Computed values

bare monoclinic HfO2(001), surface Hf atom (bonded to 5 O, and to O of the adsorbate; 0.8 Å below the adsorbate-free surface's top heavy atom) beside reacted O3 (split into O2 (on Hf) and O (on Hf and O)), coverage 0.95 per nm² by r2SCAN+rVV10 (remark: the surface is metastable, as it has a lower form; other products may be lower) -> smallest bond length d(Hf–O) 1.91 Å, longest Hf–O bond length 2.17 Å, surface–adsorbate Hf–O bond length 2.22 Å